YZr5N4 (space group C2/m), dilute Ge impurity / DFT-r2SCAN / dilute heat of solution of Ge 0.74 eV / E_sol(Ge) at the solubility limit 2.92 eV / change in supercell volume due to one Ge atom 16.0 Å^3
FeCo2B (space group Pnma), dilute Ge solute / DFT-r2SCAN / dilute heat of solution of Ge 0.97 eV / E_sol(Ge) at the solubility limit 1.34 eV / change in supercell volume due to one Ge atom 1.8 Å^3